Relaxed structures from a DFT study of the In vacancy at the In core of the Lomer edge dislocation in InP (F-43m)

They can include metastable forms and reference structures, such as a clean host or a free molecule. Learned potentials proposed many of the starting structures, and made any amorphous part.

The defect in the dipole's cell (In279P280, charge +2, net moment 1 μB), relaxed in r2SCAN:
559
Lattice="20.6708 -20.9767 -2.0937 20.6722 20.9767 2.0832 0 0 16.707" pbc="T T T"
P 15.181 -11.026 -0.075
In 9.002 -6.828 -0.087
In 13.042 -6.829 -0.088
P 11.022 -5.285 -0.077
In 20.699 -18.762 0
P 22.861 -17.265 0.004
P 18.725 -17.207 -0.006
In 21.246 -12.771 0
In 25.394 -12.815 0.015
In 17.162 -12.599 -0.034
In 13.128 -12.445 -0.033
P 27.548 -11.353 0.011
P 23.34 -11.27 0.005
P 19.263 -11.194 -0.006
P 11.022 -11.084 -0.039
In 17.188 -6.834 0.007
In 21.193 -6.742 0.001
In 25.35 -6.738 0.004
In 29.58 -6.653 0.005
In 33.808 -6.653 0.004
P 6.935 -5.43 0.026
P 15.108 -5.43 0.025
P 19.113 -5.223 0
P 23.225 -5.226 0.001
P 27.409 -5.179 0
P 35.978 -5.179 -0.001
P 31.694 -5.065 0
In 5.726 -0.852 0.023
In 16.318 -0.851 0.02
In 1.568 -0.77 0.009
In 20.476 -0.77 0.004
In 24.684 -0.74 -0.002
In 28.967 -0.653 -0.007
In 34.421 -0.653 -0.009
In 38.704 -0.739 -0.006
In 9.665 -1.206 0.146
In 12.38 -1.206 0.146
In 15.18 -9.654 2.033
P 8.964 -8.258 1.996
P 13.08 -8.259 1.995
P 27.535 9.951 2.01
P 20.226 -20.203 2.091
In 23.121 -15.788 2.094
In 18.987 -15.726 2.075
P 21.107 -14.25 2.088
P 25.291 -14.334 2.105
P 17.1 -14.054 2.052
In 19.29 -9.757 2.088
In 23.361 -9.767 2.094
In 27.546 -9.8 2.099
In 11.022 -9.688 2.052
P 17.26 -8.254 2.089
P 25.446 -8.26 2.093
P 21.307 -8.223 2.089
P 29.619 -8.21 2.095
In 7.044 -4.015 2.117
In 15 -4.015 2.115
In 18.911 -3.768 2.094
In 23.019 -3.743 2.091
In 27.262 -3.666 2.088
In 36.125 -3.666 2.087
In 31.694 -3.513 2.087
P 5.245 -2.279 2.106
P 16.799 -2.279 2.103
P 20.885 -2.219 2.094
P 25.046 -2.209 2.087
P 38.341 -2.209 2.084
P 29.364 -2.119 2.083
P 34.024 -2.119 2.082
In 8.515 2.004 2.123
In 13.529 2.004 2.122
In 4.211 2.176 2.102
In 17.834 2.176 2.098
In 22.017 2.215 2.088
In 26.105 2.246 2.08
In 37.283 2.247 2.077
In 29.918 2.751 2.07
In 33.47 2.751 2.07
P 11.022 3.202 2.118
P 6.466 3.596 2.112
P 15.578 3.595 2.11
P 19.854 3.712 2.093
P 23.991 3.769 2.082
P 27.812 4.067 2.07
P 35.576 4.067 2.068
P 31.694 4.465 2.067
In 8.942 8.01 2.112
In 13.103 8.01 2.111
In 17.322 8.162 2.106
In 21.47 8.206 2.089
In 25.554 8.377 2.051
In 29.588 8.531 2.051
P 11.022 9.602 2.107
P 15.167 9.624 2.103
P 19.376 9.705 2.095
P 23.453 9.783 2.081
In 25.528 14.143 2.093
In 17.366 14.239 2.095
In 21.523 14.234 2.089
P 19.49 15.751 2.09
P 23.603 15.754 2.088
In 11.022 -4.048 2.161
P 9.042 -2.556 2.207
P 13.002 -2.556 2.207
In 17.191 -12.633 4.149
In 13.133 -12.449 4.145
P 11.022 -11.095 4.131
P 15.215 -11.072 4.122
In 8.942 -6.928 4.134
In 13.102 -6.927 4.133
In 31.694 5.827 4.147
P 25.616 6.923 4.137
P 29.59 7.141 4.139
P 33.798 7.141 4.138
In 27.536 11.323 4.119
In 20.696 -18.752 4.177
P 22.863 -17.26 4.186
P 18.723 -17.194 4.169
In 21.26 -12.778 4.179
In 25.401 -12.818 4.192
P 27.553 -11.355 4.188
P 23.35 -11.273 4.183
P 19.278 -11.205 4.174
In 17.2 -6.839 4.18
In 21.207 -6.748 4.179
In 25.359 -6.74 4.181
In 29.583 -6.654 4.181
In 33.805 -6.654 4.181
P 11.022 -5.559 4.168
P 6.931 -5.442 4.191
P 15.114 -5.442 4.19
P 19.129 -5.231 4.181
P 23.237 -5.228 4.18
P 27.414 -5.178 4.178
P 35.973 -5.178 4.176
P 31.694 -5.064 4.177
In 1.559 -0.763 4.187
In 5.715 -0.844 4.193
In 16.329 -0.844 4.19
In 20.485 -0.763 4.182
In 24.689 -0.737 4.175
In 28.968 -0.651 4.171
In 34.419 -0.651 4.17
In 38.698 -0.737 4.172
P 7.925 0.627 4.226
P 14.119 0.627 4.224
P 3.751 0.738 4.195
P 18.293 0.738 4.19
P 22.489 0.773 4.179
P 26.7 0.827 4.171
P 36.687 0.828 4.167
P 30.577 1.373 4.161
P 32.811 1.373 4.16
In 11.022 4.805 4.207
In 6.667 5.078 4.215
In 15.378 5.077 4.213
In 19.595 5.189 4.183
In 23.729 5.251 4.162
In 27.699 5.507 4.152
In 35.689 5.508 4.151
P 8.921 6.435 4.203
P 13.124 6.435 4.202
P 17.425 6.642 4.196
P 21.609 6.726 4.176
In 11.023 11.168 4.193
In 15.17 11.176 4.19
In 19.355 11.209 4.184
In 23.426 11.22 4.175
P 17.27 12.716 4.184
P 25.456 12.723 4.175
P 13.097 12.767 4.187
P 21.408 12.754 4.177
In 19.697 17.234 4.181
In 23.805 17.209 4.182
P 21.831 18.758 4.182
In 9.652 -1.186 4.272
In 12.392 -1.187 4.272
P 17.106 -14.059 6.249
In 11.022 -9.712 6.228
In 15.223 -9.707 6.236
P 8.923 -8.343 6.209
P 13.121 -8.343 6.208
In 29.918 2.76 6.245
In 33.47 2.76 6.244
P 27.81 4.074 6.242
P 35.577 4.075 6.241
P 31.694 4.476 6.238
In 25.525 8.344 6.234
In 29.583 8.527 6.229
P 27.501 9.905 6.207
P 20.239 -20.204 6.267
In 23.123 -15.785 6.277
In 18.992 -15.728 6.261
P 25.29 -14.328 6.286
P 21.11 -14.249 6.271
In 19.301 -9.762 6.264
In 23.367 -9.768 6.271
In 27.549 -9.8 6.275
P 17.272 -8.262 6.263
P 25.45 -8.26 6.27
P 21.315 -8.225 6.268
P 29.621 -8.209 6.271
In 11.022 -4.199 6.286
In 7.037 -4.039 6.287
In 15.007 -4.039 6.285
In 18.904 -3.768 6.267
In 23.017 -3.742 6.268
In 27.262 -3.665 6.265
In 36.126 -3.665 6.264
In 31.694 -3.513 6.264
P 9.092 -2.625 6.319
P 12.952 -2.625 6.319
P 5.261 -2.281 6.279
P 16.783 -2.28 6.276
P 20.879 -2.218 6.27
P 25.044 -2.208 6.265
P 38.343 -2.207 6.262
P 29.363 -2.119 6.261
P 34.025 -2.118 6.26
In 8.538 1.978 6.33
In 13.506 1.977 6.328
In 4.215 2.183 6.283
In 17.829 2.183 6.279
In 22.019 2.224 6.265
In 26.103 2.252 6.256
In 37.284 2.253 6.253
P 11.022 3.202 6.305
P 6.486 3.577 6.318
P 15.558 3.576 6.316
P 19.852 3.716 6.276
P 23.993 3.783 6.257
In 8.945 8.008 6.289
In 13.1 8.007 6.288
In 17.315 8.159 6.283
In 21.456 8.199 6.268
P 11.022 9.602 6.284
P 15.162 9.622 6.28
P 19.366 9.703 6.273
P 23.438 9.772 6.261
In 25.517 14.138 6.266
In 17.358 14.236 6.272
In 21.509 14.229 6.268
P 19.479 15.749 6.269
P 23.587 15.746 6.268
In 17.191 -12.633 8.349
In 13.138 -12.463 8.328
P 11.022 -11.124 8.306
P 15.213 -11.076 8.346
In 8.961 -6.963 8.301
In 13.082 -6.962 8.3
In 17.19 -6.841 8.347
In 38.705 -0.735 8.349
In 28.966 -0.648 8.348
In 34.421 -0.648 8.346
P 26.695 0.829 8.347
P 36.693 0.83 8.343
P 30.577 1.377 8.334
P 32.811 1.377 8.334
In 23.724 5.248 8.349
In 27.695 5.505 8.331
In 35.693 5.505 8.33
In 31.694 5.828 8.327
P 25.61 6.918 8.335
P 29.586 7.136 8.318
P 33.801 7.136 8.316
In 27.493 11.27 8.321
P 25.444 12.715 8.348
In 20.702 -18.757 8.357
P 22.87 -17.266 8.363
P 18.727 -17.2 8.35
In 21.255 -12.771 8.36
In 25.396 -12.806 8.368
P 23.343 -11.265 8.363
P 27.551 -11.349 8.366
P 19.273 -11.198 8.358
In 21.2 -6.746 8.355
In 25.354 -6.739 8.358
In 29.581 -6.653 8.358
In 33.806 -6.653 8.357
P 11.021 -5.568 8.396
P 6.949 -5.459 8.363
P 15.095 -5.459 8.361
P 19.119 -5.231 8.354
P 23.231 -5.227 8.356
P 27.411 -5.178 8.355
P 35.976 -5.178 8.353
P 31.694 -5.064 8.354
In 1.574 -0.766 8.363
In 5.74 -0.848 8.364
In 16.304 -0.848 8.361
In 20.47 -0.766 8.358
In 24.682 -0.735 8.353
P 8.044 0.518 8.432
P 14 0.518 8.43
P 3.776 0.734 8.372
P 18.268 0.734 8.368
P 22.476 0.773 8.355
In 11.022 4.807 8.392
In 6.667 5.088 8.396
In 15.378 5.088 8.394
In 19.592 5.191 8.366
P 8.923 6.439 8.384
P 13.121 6.438 8.383
P 17.425 6.648 8.377
P 21.606 6.727 8.36
In 11.023 11.17 8.369
In 15.167 11.177 8.367
In 19.349 11.208 8.361
In 23.415 11.215 8.351
P 17.266 12.716 8.361
P 13.095 12.768 8.364
P 21.401 12.751 8.356
In 19.699 17.235 8.357
In 23.812 17.209 8.355
P 21.837 18.758 8.358
In 9.56 -1.502 8.527
In 12.484 -1.502 8.527
P 20.236 -20.208 10.444
In 23.122 -15.785 10.45
In 18.993 -15.734 10.442
P 21.108 -14.25 10.446
P 17.106 -14.067 10.438
In 11.021 -9.732 10.386
In 15.188 -9.672 10.442
In 19.278 -9.749 10.447
P 8.964 -8.306 10.421
P 13.078 -8.305 10.421
P 25.439 -8.256 10.449
P 17.245 -8.245 10.444
P 21.294 -8.216 10.449
P 29.617 -8.207 10.449
In 18.884 -3.77 10.44
In 23.004 -3.742 10.444
In 27.255 -3.665 10.442
In 36.132 -3.665 10.44
In 31.694 -3.513 10.441
P 16.762 -2.277 10.449
P 20.861 -2.222 10.447
P 25.034 -2.21 10.441
P 38.353 -2.21 10.438
P 29.359 -2.119 10.436
P 34.028 -2.119 10.435
In 22.014 2.22 10.445
In 26.103 2.252 10.436
In 37.285 2.253 10.432
In 29.918 2.759 10.422
In 33.47 2.759 10.422
P 23.988 3.776 10.438
P 27.81 4.073 10.423
P 35.578 4.074 10.422
P 31.694 4.474 10.415
In 21.461 8.205 10.448
In 25.524 8.343 10.434
In 29.578 8.513 10.412
P 23.443 9.779 10.445
P 27.502 9.9 10.431
In 25.526 14.136 10.433
In 17.362 14.238 10.449
In 21.516 14.23 10.444
P 19.485 15.749 10.446
P 23.597 15.745 10.442
P 25.287 -14.324 10.453
In 23.352 -9.759 10.451
In 27.542 -9.795 10.453
In 7.03 -4.051 10.454
In 15.013 -4.05 10.452
P 5.281 -2.277 10.452
In 8.546 1.966 10.511
In 13.499 1.966 10.509
In 4.222 2.177 10.466
In 17.822 2.177 10.461
P 11.022 3.2 10.489
P 6.495 3.567 10.48
P 15.549 3.566 10.479
P 19.846 3.711 10.453
In 8.945 8.016 10.466
In 13.1 8.016 10.465
In 17.32 8.17 10.459
P 11.022 9.608 10.461
P 15.164 9.627 10.458
P 19.372 9.711 10.454
P 9.191 -2.831 10.667
P 12.852 -2.831 10.667
In 11.022 -4.589 10.75
In 9.332 -6.721 12.371
In 12.711 -6.72 12.37
In 20.7 -18.759 12.533
P 22.863 -17.262 12.537
P 18.725 -17.204 12.529
In 21.252 -12.773 12.534
In 25.394 -12.808 12.541
In 17.184 -12.63 12.528
In 13.119 -12.456 12.511
P 23.34 -11.267 12.536
P 27.549 -11.35 12.541
P 19.267 -11.199 12.53
P 11.022 -11.089 12.507
P 15.201 -11.076 12.522
In 17.075 -6.833 12.531
In 21.139 -6.734 12.535
In 25.329 -6.735 12.536
In 29.574 -6.652 12.536
In 33.813 -6.652 12.535
P 7.116 -5.471 12.535
P 14.927 -5.47 12.533
P 19.027 -5.23 12.533
P 23.189 -5.229 12.534
P 27.396 -5.18 12.531
P 35.991 -5.18 12.529
P 31.693 -5.066 12.53
In 5.726 -0.85 12.549
In 1.571 -0.767 12.541
In 16.318 -0.85 12.546
In 20.473 -0.767 12.536
In 24.682 -0.737 12.529
In 28.966 -0.651 12.524
In 34.422 -0.65 12.522
In 38.705 -0.737 12.525
P 18.28 0.728 12.547
P 22.479 0.768 12.532
P 26.695 0.826 12.523
P 36.692 0.826 12.52
P 30.577 1.374 12.51
P 32.811 1.374 12.51
In 19.593 5.192 12.539
In 23.723 5.242 12.529
In 27.698 5.503 12.514
In 35.689 5.503 12.513
In 31.694 5.82 12.507
P 17.429 6.652 12.544
P 21.608 6.726 12.534
P 25.61 6.909 12.523
P 29.59 7.133 12.506
P 33.797 7.133 12.505
In 11.022 11.174 12.548
In 15.174 11.182 12.545
In 19.364 11.217 12.541
In 23.437 11.227 12.533
In 27.527 11.304 12.527
P 17.277 12.72 12.54
P 25.47 12.732 12.53
P 13.099 12.77 12.542
P 21.421 12.76 12.538
In 19.712 17.235 12.533
In 23.832 17.207 12.528
P 21.854 18.754 12.535
P 7.974 0.535 12.598
P 14.069 0.535 12.597
P 3.764 0.728 12.551
In 11.022 4.818 12.566
In 6.663 5.095 12.554
In 15.381 5.095 12.552
P 8.921 6.444 12.555
P 13.123 6.444 12.554
In 9.666 -1.314 12.677
In 12.377 -1.313 12.677
In 15.119 -9.585 14.546
P 9.035 -8.155 14.478
P 13.008 -8.155 14.477
P 20.234 -20.211 14.618
In 23.119 -15.784 14.626
In 18.992 -15.735 14.617
P 25.282 -14.322 14.629
P 21.105 -14.25 14.621
P 17.103 -14.07 14.609
In 23.347 -9.762 14.623
In 27.539 -9.797 14.629
In 11.022 -9.679 14.593
In 19.265 -9.749 14.613
P 25.435 -8.258 14.623
P 17.232 -8.239 14.617
P 21.287 -8.219 14.618
P 29.616 -8.21 14.625
In 7.17 -4.067 14.63
In 14.874 -4.067 14.628
In 18.821 -3.764 14.622
In 22.98 -3.74 14.621
In 27.247 -3.666 14.618
In 36.14 -3.666 14.616
In 31.694 -3.515 14.617
P 5.384 -2.307 14.631
P 16.659 -2.307 14.629
P 20.821 -2.233 14.621
P 25.019 -2.214 14.616
P 38.367 -2.214 14.613
P 29.356 -2.123 14.612
P 34.032 -2.123 14.61
In 4.214 2.181 14.637
In 17.831 2.181 14.633
In 22.015 2.218 14.621
In 26.103 2.248 14.612
In 37.285 2.248 14.609
In 29.918 2.752 14.6
In 33.47 2.752 14.6
P 6.472 3.595 14.641
P 15.572 3.594 14.639
P 19.853 3.714 14.626
P 23.99 3.772 14.616
P 27.812 4.066 14.601
P 35.576 4.067 14.6
P 31.694 4.467 14.595
In 8.943 8.015 14.642
In 13.102 8.015 14.641
In 17.322 8.168 14.632
In 21.464 8.204 14.622
In 25.531 8.347 14.613
In 29.596 8.521 14.595
P 11.022 9.607 14.637
P 15.167 9.627 14.633
P 19.376 9.709 14.626
P 23.448 9.778 14.617
P 27.515 9.901 14.607
In 25.64 14.143 14.616
In 17.387 14.242 14.627
In 21.576 14.242 14.624
P 19.526 15.748 14.623
P 23.689 15.746 14.621
P 11.023 -4.175 14.705
In 8.524 2.008 14.655
In 13.521 2.008 14.653
P 11.022 3.208 14.65
P 9.321 -2.772 14.811
P 12.723 -2.772 14.811
In 27.597 11.392 16.631
P 7.94 0.6 16.73
P 14.104 0.6 16.729
P 3.76 0.727 16.717
P 18.284 0.727 16.713
P 22.481 0.766 16.706
P 26.697 0.823 16.699
P 36.691 0.824 16.696
P 30.577 1.37 16.689
P 32.811 1.371 16.689
In 11.022 4.812 16.74
In 6.659 5.098 16.732
In 15.386 5.098 16.73
In 19.597 5.192 16.715
In 23.724 5.242 16.705
In 27.701 5.5 16.688
In 35.687 5.5 16.687
In 31.694 5.815 16.685
P 8.92 6.441 16.73
P 13.124 6.441 16.729
P 17.433 6.654 16.72
P 21.611 6.727 16.709
P 25.613 6.906 16.695
P 29.592 7.129 16.681
P 33.795 7.13 16.68
In 11.023 11.171 16.724
In 15.177 11.179 16.721
In 19.369 11.214 16.714
In 23.451 11.228 16.699
P 17.281 12.718 16.714
P 25.484 12.738 16.703
P 13.1 12.767 16.718
P 21.429 12.757 16.707
In 19.736 17.236 16.71
In 23.895 17.212 16.71
P 21.895 18.743 16.709
